First-principles data

DD-PBE0 on HSE06 geometries predicts that an O vacancy defect adjacent to Ga incorporated on the Zr sublattice in monoclinic zirconia (charge +2, spin 1/2, on the O site with 3 Zr at a mean 2.09 Å, about C1 symmetry, nucleus: Zr with 7 O at 2.04 to 2.30 Å, 4.47 Å from the atom with the most spin) has a quadrupole coupling eQVzz/h of ⁹¹Zr of -25.1 MHz and a net spin on the atom (in its Voronoi cell) of 0.001 electrons.